DFT results

At the r²SCAN level, CrMo₂N₄Ta [#187] ([112̄0] axis strained uniaxially by -0.75%) shows a computed band gap of 0.00 eV.